* tetragonal hafnium silicon selenide (P4/nmm): PET-MAD-S 1.6 (machine-learned potential) lowest zone-center optical phonon frequency (negative if imaginary) 89.81 cm-1
* indium monotelluride, two-dimensional (2D) nanosheet: PET-OMat-S (machine-learned potential) lowest zone-center optical phonon frequency (negative if imaginary) 30.44 cm-1
* tetragonal GaAl6Sb7 (I-4m2): PET-OMat-S (machine-learned potential) lowest zone-center optical phonon frequency (negative if imaginary) 38.82 cm-1
* hexagonal ReSSe (P6_3mc): PBE+D3(BJ) lowest zone-center optical phonon frequency (negative if imaginary) 24.84 cm-1
* LiScHf2O6 (Pmm2): MACE-MPA-0 (machine-learned potential) lowest zone-center optical phonon frequency (negative if imaginary) -156.1 cm-1
* trigonal Al3PAs2 (P3m1): MACE-MPA-0 (machine-learned potential) lowest zone-center optical phonon frequency (negative if imaginary) 73.95 cm-1
* tetragonal Cd4ZnO5 (I4/mmm): PBE lowest zone-center optical phonon frequency (negative if imaginary) -154.2 cm-1
* trigonal HgZnS2 (P3m1), +0.5% biaxial strain in the (10-10) plane: Stillinger-Weber (force field) lowest zone-center optical phonon frequency (negative if imaginary) 71.56 cm-1
* tetragonal InGaPAs (P-4m2): LDA lowest zone-center optical phonon frequency (negative if imaginary) 48.39 cm-1
* B2 YRh (Pm-3m), -2.25% uniaxial strain along [001]: PBEsol lowest zone-center optical phonon frequency (negative if imaginary) 144.9 cm-1
* tetragonal Tl2Te5 (I4/m): PBEsol lowest zone-center optical phonon frequency (negative if imaginary) 12.14 cm-1
* tetragonal ScGa2AlN4 (P-42m): revPBE lowest zone-center optical phonon frequency (negative if imaginary) 179.9 cm-1
* lead monoxide, two-dimensional (2D) nanosheet, +1.5% biaxial strain in its plane: MACE-MPA-0 (machine-learned potential) lowest zone-center optical phonon frequency (negative if imaginary) 72.32 cm-1
* trigonal MgGeNP (P3m1): MACE-MPA-0 (machine-learned potential) lowest zone-center optical phonon frequency (negative if imaginary) 143.5 cm-1
* hexagonal SnMoS4 (P-6m2), +1.5% biaxial strain in the (0001) plane: PBE+D3(BJ) lowest zone-center optical phonon frequency (negative if imaginary) 16.13 cm-1
* trigonal sulphur (P3_121), at 1.5 GPa: r2SCAN+rVV10+SOC lowest zone-center optical phonon frequency (negative if imaginary) 154.1 cm-1